formula  symmetry  system  theory  strain normal to the (0001) plane [%]
Sc$_{6}$O  P$\bar{3}$1m, No. 162  (0001) biaxial strain, ε = -3.6%  r2SCAN  1.931